Simulation summary

- one Pb atom on free-standing pristine monolayer 1H-MoS2: HSE06+rVV10 on r2SCAN+rVV10 geometries (remark: the same calculation in r2SCAN+rVV10 missed its lab check) E_bind at the most favourable binding site, free-atom reference, positive when bound 1.11 eV, ΔETS for atom permeation, referenced to the gas-phase atom 5.36 eV